Simulation summary

| Crystal | System | Method | Remark | Log10 of the uptake rate on O-covered Ru over that on HfO2 (250 °C) | Log10 of the uptake rate on O-covered Ru over that on HfO2 (400 °C) |
|---|---|---|---|---|---|
| Ru(0001), with a quarter layer of O in hcp hollows (2×2) versus amorphous HfO2 with 6.7 OH per nm² | initial uptake of MoO2Cl2 with no inhibitor, precursor at 10 Pa | transition-state theory on optB88-vdW//r2SCAN+rVV10 (no better than guessing on published processes) | r2SCAN+rVV10 missed its lab check on sticking probabilities; first steps on ideal surfaces, not a film's selectivity; one patch of a glass that a learned potential made; this approach missed its lab check on selectivity; uptake on O-covered Ru may be too high | 0.0 | 0.0 |